First-principles data

Formula, System, Method, Remark, Result
adsorbed CH on Si-terminated NbSi2(10-12) carrying 2.0 pre-adsorbed N per nm², simulation cell of 1.53 nm² in the surface plane, rev-vdW-DF2, the surface itself rearranges; the search may have missed a lower arrangement of the layer, shortest bond from adsorbate C to surface Si 1.82 Å; shortest bond from adsorbate C to surface Nb 2.33 Å; C-H bond length within the adsorbate 1.10 Å
CH3* on Co/Si-terminated CoSi(100) with Si* preadsorbed at 13.7 nm⁻², simulation cell of 1.17 nm² in the surface plane, rev-vdW-DF2, -, shortest bond from adsorbate C to surface Si 1.89 Å; C-H bond length within the adsorbate 1.10 Å
CHCH2NH2 adsorbed on Co/Si-terminated CoSi2(110), -, rev-vdW-DF2, -, shortest bond from adsorbate C to surface Si 1.92 Å; shortest bond from adsorbate N to surface Co 2.08 Å; C-H bond length within the adsorbate 1.10 Å; C-C bond length within the adsorbate 1.52 Å; C-N bond length within the adsorbate 1.51 Å; N-H bond length within the adsorbate 1.03 Å
cyclo[CCHCHCHCH] adsorbed on Si-terminated PtSi(011) (axes b < a < c) precovered with 15.8 Si per nm², 1.58 nm² cell, rev-vdW-DF2, the surface itself rearranges; the search may have missed a lower arrangement of the layer, shortest bond from adsorbate C to surface Si 1.85 Å; longest C-C bond length within the adsorbate 1.50 Å; longest C-H bond length within the adsorbate 1.10 Å